monoclinic Al1 In3 N1 P3 (space group Cm)
functional: DFT-PBEsol
remark: without LO-TO splitting
highest-frequency Γ mode without LO–TO splitting: 477 cm-1

monoclinic C2 I1 K1 N2 (space group C2/m)
functional: DFT-PBEsol
lattice constant a: 7.333 Å
unit cell dimension b: 4.489 Å
cell parameter along the c axis: 9.130 Å
ρ: 2.410 g/cm³
average nearest-neighbor distance: 1.629 Å
mean interatomic distance between iodine and its 2 nearest neighbouring atoms: 2.262 Å